Calculated properties

Within r2SCAN, Ca2Cu (C2/m) is found to have a number of electrons per f.u. not assigned to any atom of 0.14.